First-principles data

Formula & Space group & Case & Method & Remark & Result \\
\hline
amorphous multicomponent oxide with In, Ga and Zn cations in a mole ratio of 1:2:1 & - & In atom (with a share of the trapped electrons; neighbours O at 2.16, 2.34, 2.40 and 2.64 Å; nearest metal Ga at 2.94 Å; 2.52 Å from the defect) at an O vacancy holding one H (charge -1; as H on metal; the missing O was bonded to 1 In and 2 Ga; nearest metals Ga at 1.9 Å, In at 2.5 Å, Ga at 2.7 Å, In at 3.0 Å and In at 3.6 Å) & r2SCAN ΔSCF & not checked against measurements; a learned potential made the glass; metals trap two of the electrons, and in HSE06 such forms are almost never as stable as charge +1; includes a lasting rearrangement of the glass; without the cell's charged background, about 0.2 eV higher per unit of positive charge & core-electron binding energy shift ΔCEBE of In 3d from the In mean in the defect-free film -0.73 eV \\
am-InGaZnO$_4$ & - & In atom (neighbours O at 2.09, 2.10, 2.12, 2.17 and 2.50 Å; nearest metal In at 3.18 Å; 2.4 Å from the defect) at an O vacancy (charge +2; the missing O was bonded to 3 In and 1 Zn; nearest metals In at 2.1 Å, Zn at 2.2 Å, In at 2.4 Å, In at 2.9 Å and Ga at 3.0 Å) & LAK ΔSCF on r2SCAN geometries & not checked against measurements; a learned potential made the glass; without the cell's charged background, about 0.2 eV higher per unit of positive charge & core-electron binding energy shift ΔCEBE of In 3d from the In mean in the defect-free film 0.50 eV \\
amorphous multicomponent oxide with In, Ga and Zn cations in a mole ratio of 5:1:6 & - & In atom (neighbours O at 2.01, 2.04, 2.22 and 2.51 Å; H at 1.89 Å; nearest metal In at 3.22 Å; 1.89 Å from the defect) at an O vacancy holding one H (charge +1; as H on metal; the missing O was bonded to 2 In and 2 Zn; nearest metals Zn at 2.0 Å, In at 2.2 Å, Zn at 2.2 Å, In at 2.3 Å and Ga at 3.7 Å) & HSE06 ΔSCF on r2SCAN geometries & not checked against measurements; a learned potential made the glass; without the cell's charged background, about 0.2 eV higher per unit of positive charge & core-electron binding energy shift ΔCEBE of In 3d from the In mean in the defect-free film 0.25 eV \\
amorphous multicomponent oxide with In, Ga and Zn cations in a mole ratio of 3:1:2 & - & In atom (neighbours O at 2.09, 2.10, 2.16, 2.17, 2.37 and 2.41 Å; nearest metal Ga at 3.14 Å; 2.84 Å from the defect) at interstitial H (charge +1; as a hydroxyl; nearest metals Ga at 2.7 Å, In at 2.8 Å, In at 2.8 Å, In at 2.8 Å and Zn at 2.9 Å) & r2SCAN ΔSCF & not checked against measurements; a learned potential made the glass; includes a lasting rearrangement of the glass; without the cell's charged background, about 0.2 eV higher per unit of positive charge & core-electron binding energy shift ΔCEBE of In 3d from the In mean in the defect-free film 0.24 eV \\
amorphous In-Ga-Zn oxide (In:Ga:Zn = 10:1:1) & - & In atom (neighbours O at 2.13, 2.15, 2.16 and 2.17 Å; H at 1.82 Å; nearest metal In at 3.17 Å; 1.82 Å from the defect) at an O vacancy holding one H (charge -1; as H on metal; the missing O was bonded to 3 In; nearest metals In at 2.1 Å, In at 2.2 Å, In at 2.3 Å, In at 2.6 Å and In at 3.6 Å) & LAK ΔSCF on r2SCAN geometries & not checked against measurements; a learned potential made the glass; it may ionize in a larger cell; metals trap two of the electrons, and in HSE06 such forms are almost never as stable as charge +1; without the cell's charged background, about 0.2 eV higher per unit of positive charge & core-electron binding energy shift ΔCEBE of In 3d from the In mean in the defect-free film 0.37 eV \\
amorphous multicomponent oxide with In, Ga and Zn cations in a mole ratio of 1:1:4 & - & In atom (with a share of the trapped electrons; neighbours O at 2.05, 2.06 and 2.08 Å; nearest metal In at 2.66 Å; 2.49 Å from the defect) at interstitial H (charge -1; as a hydroxyl; nearest metals Zn at 2.2 Å, Zn at 2.3 Å, In at 2.5 Å, Zn at 2.7 Å and Zn at 2.9 Å) & r2SCAN ΔSCF & not checked against measurements; a learned potential made the glass; metals trap two of the electrons, and in HSE06 such forms are almost never as stable as charge +1; includes a lasting rearrangement of the glass; without the cell's charged background, about 0.2 eV higher per unit of positive charge & core-electron binding energy shift ΔCEBE of In 3d from the In mean in the defect-free film -0.43 eV \\
amorphous SiO2 on amorphous InGaZnO4 & - & In atom (bonded to 5 O at 2.02 to 2.25 Å; 2.6 Å from the defect's centre; 1.0 Å into the amorphous InGaZnO4 from the interface) at an O vacancy with added H (charge +2; spin moment 1 μB; 1.4 Å into the amorphous InGaZnO4 from the interface) in a stack & HSE06 ΔSCF & atoms' shifts narrowly missed their lab check; one small model of the interface; the mean of any spin-split line; includes a wider rearrangement of the stack; atoms move off their sites; the passivant doesn't stay bonded at the defect & E$_B$(In 3d, with defect) − E$_B$(In 3d, same atom without defect) 0.27 eV \\
InP (indium phosphide) & - & vacancy on the P sublattice (VP), charge +1, atom: In with 3 P at 2.51 Å, 2.9 Å from the defect & HSE06 ΔSCF on r2SCAN geometries & such values missed their lab check, which had only other elements; one k-point can split like atoms by about 0.3 eV & binding-energy shift of the In 3d photoemission peak from its position in the defect-free material 0.78 eV \\
bixbyite indium oxide & Ia$\bar{3}$ & substitutional Rh impurity at the In site (RhIn), charge 0, on the In site with 6 O at 2.18 Å, atom: In with 6 O at 2.14 to 2.22 Å, 3.3 Å from the defect & r2SCAN ΔSCF & such values missed their lab check, which had only other elements & In 3d core-level shift relative to the same site in the perfect crystal -0.10 eV; In 3d core-level binding energy shift relative to the average over In sites in the perfect crystal -0.09 eV; In 3d BE shift due to initial-state effects, relative to the same lattice site in the pristine bulk -0.05 eV; final-state contribution to the In 3d core-level shift relative to the same site in the perfect crystal -0.05 eV \\
amorphous multicomponent oxide with In, Ga and Zn cations in a mole ratio of 5:1:3 & - & In atom (neighbours O at 2.10, 2.10, 2.13, 2.22 and 2.23 Å; H at 2.02 Å; nearest metal Zn at 3.26 Å; 2.02 Å from the defect) at interstitial H (charge -1; as H on metal; nearest metals In at 2.0 Å, In at 2.0 Å, Zn at 2.4 Å, Zn at 2.8 Å and In at 3.6 Å) & HSE06 ΔSCF on r2SCAN geometries & not checked against measurements; a learned potential made the glass; usually not the lowest form at this charge; without the cell's charged background, about 0.2 eV higher per unit of positive charge & core-electron binding energy shift ΔCEBE of In 3d from the In mean in the defect-free film -0.40 eV \\
amorphous multicomponent oxide with In, Ga and Zn cations in a mole ratio of 2:1:1 & - & In atom (with a share of the trapped electrons; neighbours O at 2.14, 2.16 and 2.22 Å; nearest metal In at 2.72 Å; 3.39 Å from the defect) at interstitial H (charge -1; as a hydroxyl; nearest metals Zn at 2.5 Å, Zn at 2.6 Å, Ga at 2.7 Å, In at 2.8 Å and Ga at 3.0 Å) & HSE06 ΔSCF on r2SCAN geometries & not checked against measurements; a learned potential made the glass; the structure isn't a minimum in HSE06; metals trap two of the electrons, and in HSE06 such forms are almost never as stable as charge +1; includes a lasting rearrangement of the glass; without the cell's charged background, about 0.2 eV higher per unit of positive charge & core-electron binding energy shift ΔCEBE of In 3d from the In mean in the defect-free film 0.03 eV \\
amorphous multicomponent oxide with In, Ga and Zn cations in a mole ratio of 4:2:3 & - & In atom (with a share of the trapped electrons; neighbours O at 2.18, 2.19, 2.20 and 2.30 Å; nearest metal In at 3.03 Å; 1.41 Å from the defect) at an O vacancy holding one H (charge -1; as H on metal; the missing O was bonded to 1 In, 1 Ga and 2 Zn; nearest metals In at 1.4 Å, In at 2.1 Å, In at 2.1 Å, Zn at 3.0 Å and Ga at 3.4 Å) & r2SCAN ΔSCF & not checked against measurements; a learned potential made the glass; metals trap two of the electrons, and in HSE06 such forms are almost never as stable as charge +1; without the cell's charged background, about 0.2 eV higher per unit of positive charge & core-electron binding energy shift ΔCEBE of In 3d from the In mean in the defect-free film -0.42 eV \\
amorphous multicomponent oxide with In, Ga and Zn cations in a mole ratio of 1:3:6 & - & In atom (neighbours O at 2.06, 2.12, 2.14, 2.14 and 2.19 Å; nearest metal Zn at 3.13 Å; 2.67 Å from the defect) at an O vacancy (charge +2; the missing O was bonded to 2 In, 1 Ga and 1 Zn; nearest metals In at 2.0 Å, Zn at 2.2 Å, Ga at 2.3 Å, In at 2.7 Å and Zn at 3.3 Å) & LAK ΔSCF on r2SCAN geometries & not checked against measurements; a learned potential made the glass; includes a lasting rearrangement of the glass; without the cell's charged background, about 0.2 eV higher per unit of positive charge & core-electron binding energy shift ΔCEBE of In 3d from the In mean in the defect-free film 0.12 eV \\
amorphous multicomponent oxide with In, Ga and Zn cations in a mole ratio of 4:1:1 & - & nearest metal to an H on metal at an O vacancy holding one H (charge -1; with two electrons trapped on metals) & LAK ΔSCF on r2SCAN geometries & not checked against measurements; a learned potential made the glass; without the cell's charged background, about 0.2 eV higher per unit of positive charge; most sites may ionize in a larger cell; some sites include a lasting rearrangement of the glass; most sites are probably less stable than at charge +1 & In 3d binding energy minus its mean value in the defect-free film (averaged over 4 In sites) 0.03 eV; min. ΔBE(In 3d) (4 In sites, vs. mean In BE of the defect-free film) -0.25 eV; XPS binding-energy shift of In 3d from the indium average in the defect-free film (highest value among 4 sites where the probed atom is In) 0.22 eV \\
amorphous multicomponent oxide with In, Ga and Zn cations in a mole ratio of 2:3:1 & - & In atom (neighbours O at 2.06, 2.10, 2.14, 2.33 and 2.54 Å; nearest metal Ga at 3.12 Å; 3.83 Å from the defect) at an O vacancy (charge +2; the missing O was bonded to 2 In, 1 Ga and 1 Zn; nearest metals Ga at 1.7 Å, Zn at 2.1 Å, In at 2.4 Å, In at 2.5 Å and In at 3.5 Å) & LAK ΔSCF on r2SCAN geometries & not checked against measurements; a learned potential made the glass; includes a lasting rearrangement of the glass; without the cell's charged background, about 0.2 eV higher per unit of positive charge & core-electron binding energy shift ΔCEBE of In 3d from the In mean in the defect-free film 0.92 eV \\
In-Ga-O in the amorphous phase (In:Ga at. ratio 1:2) & - & In atom (with a share of the trapped electrons; neighbours O at 2.12, 2.17, 2.26 and 2.37 Å; nearest metal In at 2.77 Å; 2.68 Å from the defect) at interstitial H (charge -1; as a hydroxyl; nearest metals Ga at 2.3 Å, Ga at 2.5 Å, In at 2.7 Å, Ga at 2.9 Å and In at 3.1 Å) & HSE06 ΔSCF on r2SCAN geometries & not checked against measurements; a learned potential made the glass; metals trap two of the electrons, and in HSE06 such forms are almost never as stable as charge +1; without the cell's charged background, about 0.2 eV higher per unit of positive charge & core-electron binding energy shift ΔCEBE of In 3d from the In mean in the defect-free film -0.11 eV \\
In-Zn-O in the amorphous phase (In:Zn at. ratio 1:2) & - & In atom (with a share of the trapped electrons; neighbours O at 2.15, 2.21, 2.24 and 2.62 Å; nearest metal Zn at 2.62 Å; 3.01 Å from the defect) at interstitial H (charge -1; as a hydroxyl; nearest metals Zn at 2.3 Å, Zn at 2.6 Å, Zn at 2.6 Å, Zn at 2.6 Å and Zn at 2.7 Å) & LAK ΔSCF on r2SCAN geometries & not checked against measurements; a learned potential made the glass; it may ionize in a larger cell; metals trap two of the electrons, and in HSE06 such forms are almost never as stable as charge +1; without the cell's charged background, about 0.2 eV higher per unit of positive charge & core-electron binding energy shift ΔCEBE of In 3d from the In mean in the defect-free film -0.33 eV \\
CuAu-I ordered InGaAs$_2$ & - & substitutional C impurity at the As site next to a substitutional C impurity at the As site (CAs–CAs), In and Ga in alternate (001) planes (the real alloy is mostly random), charge +2, atom: In with 2 C at 2.64 to 3.11 Å, 2 As at 2.70 to 2.80 Å and 1 In at 3.07 Å, 2.0 Å from the defect & r2SCAN ΔSCF & such values missed their lab check, which had only other elements; one k-point can split like atoms by about 0.3 eV & binding-energy shift of the In 3d photoemission peak from its position in the defect-free material 0.74 eV; initial-state component of the indium 3d XPS chemical shift, referenced to the defect-free host 0.75 eV; final-state contribution to the In 3d core-level shift relative to the perfect crystal -0.01 eV \\
In-Ga-O in the amorphous phase (In:Ga at. ratio 1:1) & - & In atom (with a share of the trapped electrons; neighbours O at 2.20, 2.21, 2.24, 2.40 and 2.54 Å; nearest metal Ga at 2.70 Å; 1.65 Å from the defect) at an O vacancy (charge 0; the missing O was bonded to 1 In and 2 Ga; nearest metals Ga at 1.6 Å, In at 1.6 Å, Ga at 2.7 Å, Ga at 3.0 Å and In at 3.2 Å) & LAK ΔSCF on r2SCAN geometries & not checked against measurements; a learned potential made the glass & core-electron binding energy shift ΔCEBE of In 3d from the In mean in the defect-free film -0.42 eV \\
amorphous InGa$_3$Zn$_2$O$_8$ capped with amorphous HfO$_2$ & - & In atom (bonded to 4 O at 2.06 to 2.49 Å and 1 N at 2.17 Å; bonded to the added N; 6.0 Å into the amorphous InGa3Zn2O8 from the interface) at an O vacancy with added N (charge 0; spin moment 1 μB; 6.4 Å into the amorphous InGa3Zn2O8 from the interface) in a stack & r2SCAN ΔSCF on HSE06 geometries & atoms' shifts narrowly missed their lab check; one small model of the interface; the mean of any spin-split line & E$_B$(In 3d, with defect) − E$_B$(In 3d, same atom without defect) -0.21 eV \\
amorphous multicomponent oxide with In, Ga and Zn cations in a mole ratio of 1:3:2 & - & In atom (neighbours O at 2.01, 2.04, 2.06 and 2.12 Å; nearest metal Ga at 3.21 Å), defect-free, quenched sample 1 & LAK ΔSCF on r2SCAN geometries & not checked against measurements; a learned potential made the glass & core-electron binding energy shift ΔCEBE of In 3d from the In mean in the defect-free film 0.05 eV \\
amorphous In-Ga-Zn oxide (In:Ga:Zn = 1:1:2) & - & metal atom (of those within 4 Å) whose 1s level changes most at interstitial H (charge +1) & HSE06 ΔSCF on r2SCAN geometries & not checked against measurements; a learned potential made the glass; without the cell's charged background, about 0.2 eV higher per unit of positive charge; some sites include a lasting rearrangement of the glass & In 3d binding energy minus its mean value in the defect-free film (averaged over 4 In sites) 0.18 eV; min. ΔBE(In 3d) (4 In sites, vs. mean In BE of the defect-free film) 0.00 eV; XPS binding-energy shift of In 3d from the indium average in the defect-free film (highest value among 4 sites where the probed atom is In) 0.27 eV; Zn 2p binding energy minus its mean value in the defect-free film (averaged over 12 Zn sites) 0.23 eV; min. ΔBE(Zn 2p) (12 Zn sites, vs. mean Zn BE of the defect-free film) -0.28 eV; XPS binding-energy shift of Zn 2p from the zinc average in the defect-free film (highest value among 12 sites where the probed atom is Zn) 0.63 eV \\
amorphous multicomponent oxide with In, Ga and Zn cations in a mole ratio of 2:1:3 & - & In atom (neighbours O at 2.13, 2.13, 2.20, 2.20 and 2.58 Å; H at 1.88 Å; nearest metal In at 3.16 Å; 1.88 Å from the defect) at an O vacancy holding two H (charge 0; as two H on metals; the missing O was bonded to 1 In and 2 Zn; nearest metals Zn at 2.2 Å, In at 2.2 Å, Zn at 2.4 Å, In at 2.9 Å and Zn at 3.2 Å) & LAK ΔSCF on r2SCAN geometries & not checked against measurements; a learned potential made the glass & core-electron binding energy shift ΔCEBE of In 3d from the In mean in the defect-free film 0.12 eV \\
In-Zn-O in the amorphous phase (In:Zn at. ratio 1:3) & - & In atom (with a share of the trapped electrons; neighbours O at 2.13, 2.15, 2.27 and 2.35 Å; nearest metal Zn at 2.70 Å; 6.16 Å from the defect) at interstitial H (charge -1; as a hydroxyl; nearest metals Zn at 2.4 Å, In at 2.5 Å, Zn at 2.6 Å, In at 2.6 Å and Zn at 2.8 Å) & LAK ΔSCF on r2SCAN geometries & not checked against measurements; a learned potential made the glass; metals trap two of the electrons, and in HSE06 such forms are almost never as stable as charge +1; includes a lasting rearrangement of the glass; without the cell's charged background, about 0.2 eV higher per unit of positive charge & core-electron binding energy shift ΔCEBE of In 3d from the In mean in the defect-free film -0.40 eV \\
cation-terminated In$_{0.5}$Ga$_{0.5}$As(001)/Al$_2$O$_3$ heterostructure & - & In atom (bonded to 3 As at 2.67 to 2.72 Å and 1 In at 3.08 Å; 2.2 Å from the defect's centre; 6.1 Å into the In0.5Ga0.5As from the interface) at an As vacancy (charge +1; 4.8 Å into the In0.5Ga0.5As from the interface) in a stack & PBEsol ΔSCF on HSE06 geometries & atoms' shifts narrowly missed their lab check; one small model of the interface; the alloy is an ordered stand-in & In 3d binding energy shift referenced to the average in the interior of defect-free In$_{0.5}$Ga$_{0.5}$As 0.14 eV; In 3d initial-state shift with respect to the average binding energy in the interior of the In$_{0.5}$Ga$_{0.5}$As without the defect 0.25 eV; screening part of ΔBE(In 3d) vs. avg. BE inside defect-free In$_{0.5}$Ga$_{0.5}$As -0.11 eV \\
amorphous In-Ga oxide (In:Ga = 1:5) & - & In atom (with a share of the trapped electrons; neighbours O at 2.13, 2.14, 2.15, 2.24 and 2.49 Å; nearest metal Ga at 2.92 Å; 2.0 Å from the defect) at an O vacancy (charge 0; the missing O was bonded to 2 In and 2 Ga; nearest metals In at 2.0 Å, In at 2.0 Å, Ga at 2.1 Å, Ga at 2.5 Å and Ga at 3.1 Å) & LAK ΔSCF on r2SCAN geometries & not checked against measurements; a learned potential made the glass & core-electron binding energy shift ΔCEBE of In 3d from the In mean in the defect-free film -0.71 eV \\